DFT results

DFT-r2SCAN run on TiZr5C3 (space group #146), cell parameters taken from TiTa5C3 finished: basal-plane resistivity due to electron-phonon scattering at 300 K = 59.46 uOhm cm, ρ_ph(300 K) along c = 62.23 uOhm cm, electron-phonon coupling strength λ = 0.453, average distance an electron travels between collisions at 300 K = 3.023 nm
DFT-PBEsol run on SrYZn (space group #139) (remark: doubtful) finished: basal-plane resistivity due to electron-phonon scattering at 300 K = 173.5 uOhm cm, ρ_ph(300 K) along c = 764.5 uOhm cm, electron-phonon coupling strength λ = 1.372, average distance an electron travels between collisions at 300 K = 1.405 nm